DFT results

crystal	theory	insertion barrier height [kJ mol⁻¹]	reaction energy E_rxn [kJ mol⁻¹]	singlet–triplet gap of the inserting species [kJ mol⁻¹]
the insertion of AlF into H3Si-SiH3	CCSD(T) at the basis limit	150.01	-52.33	321.59
reaction in which GeH2 inserts into the bond between H3C and SiH3	CCSD(T) at the basis limit	73.87	-148.74	112.28